{"compound": "gas-phase dissociative ionization e⁻ + ZnMeEt → ZnEt + CH3⁺ + 2 e⁻", "method": "PBE0-D3(BJ)//ωB97X-D3(BJ)", "remark": "not checked against measurements", "thermochemical threshold energy at 0 K [eV]": 12.96}
{"compound": "gas-phase ion-pair formation e⁻ + InCl(NMe2) → In(NMe2)⁺ + Cl⁻ + e⁻", "method": "B2GP-PLYP-D3(BJ)//ωB97X-D3(BJ)", "remark": "not checked against measurements", "thermochemical threshold energy at 0 K [eV]": 5.72}
{"compound": "gas-phase dissociative electron attachment e⁻ + AlMe2(nBu) → AlMe(nBu)⁻ + CH3", "method": "ωB97M-V//ωB97X-D3(BJ)", "remark": "not checked against measurements", "thermochemical threshold energy at 0 K [eV]": 2.66}
{"compound": "gas-phase dissociative ionization e⁻ + ZnCp2 → ZnCp⁺ + Cp + 2 e⁻", "method": "PBE0-D3(BJ)//ωB97X-D3(BJ)", "remark": "not checked against measurements", "thermochemical threshold energy at 0 K [eV]": 9.99}
{"compound": "loss of Cl⁻ from TiCl3(O2CH) on gas-phase electron attachment to leave neutral TiCl2(O2CH)", "method": "r2SCAN-D4//ωB97X-D3(BJ)", "remark": "not checked against measurements", "thermochemical threshold energy at 0 K [eV]": 0.06}
{"compound": "gas-phase electron-impact dissociative ionization e + WO2F2 → WOF2⁺ + O + 2e", "method": "r2SCAN-D4//ωB97X-D3(BJ)", "remark": "not checked against measurements", "thermochemical threshold energy at 0 K [eV]": 16.42}
{"compound": "gas-phase dissociative electron attachment e⁻ + IrCp(CO)(PF3) → Ir(CO)(PF3)⁻ + Cp", "method": "B2GP-PLYP-D3(BJ)//ωB97X-D3(BJ)", "remark": "not checked against measurements", "thermochemical threshold energy at 0 K [eV]": 2.09}
{"compound": "ionizing collision of an electron with a free WH2Cl3 molecule producing WHCl3 + H⁺ + 2e", "method": "ωB97M-V//ωB97X-D3(BJ)", "remark": "not checked against measurements; a structure keeps a stray imaginary mode", "thermochemical threshold energy at 0 K [eV]": 15.58}
{"compound": "the gas-phase dissociative electron attachment e⁻ + SnMe3Et → SnMe2Et + CH3⁻", "method": "B2GP-PLYP-D3(BJ)//ωB97X-D3(BJ)", "remark": "not checked against measurements", "thermochemical threshold energy at 0 K [eV]": 2.96}
{"compound": "gas-phase dissociative electron attachment e⁻ + SiMe(OEt) → SiMe + OEt⁻", "method": "CCSD(T)//ωB97X-D3(BJ)", "remark": "not checked against measurements", "thermochemical threshold energy at 0 K [eV]": 3.10}
{"compound": "reaction AsH2(CF3)(g) + e⁻ → AsH2(g) + CF3⁺(g) + 2e⁻", "method": "B2GP-PLYP-D3(BJ)//ωB97X-D3(BJ)", "remark": "not checked against measurements", "thermochemical threshold energy at 0 K [eV]": 11.70}
{"compound": "the gas-phase dissociative electron attachment e⁻ + ZrCpF → ZrCp + F⁻", "method": "PBE0-D3(BJ)//ωB97X-D3(BJ)", "remark": "not checked against measurements; a ground state's spin is unsure", "thermochemical threshold energy at 0 K [eV]": 3.48}
{"compound": "gas-phase dissociative ionization e⁻ + Nb(NEt2) → Nb + NEt2⁺ (rearranged) + 2 e⁻", "method": "CCSD(T)//ωB97X-D3(BJ)", "remark": "not checked against measurements", "thermochemical threshold energy at 0 K [eV]": 8.66}
{"compound": "the gas-phase dissociative ionization e⁻ + TaCl4(NEtMe) → TaCl4⁺ + NEtMe + 2 e⁻", "method": "ωB97M-V//ωB97X-D3(BJ)", "remark": "not checked against measurements", "thermochemical threshold energy at 0 K [eV]": 10.42}
{"compound": "gas-phase dissociative ionization e⁻ + SiCl2(NMe2) → SiCl(NMe2) + Cl⁺ + 2 e⁻", "method": "CCSD(T)//ωB97X-D3(BJ)", "remark": "not checked against measurements", "thermochemical threshold energy at 0 K [eV]": 15.50}
{"compound": "the gas-phase dissociative ionization e⁻ + Cu(acac)(PH3) → Cu(PH3) + acac⁺ (rearranged) + 2 e⁻", "system": "acac: acetylacetonato", "method": "PBE0-D3(BJ)//ωB97X-D3(BJ)", "remark": "not checked against measurements", "thermochemical threshold energy at 0 K [eV]": 12.54}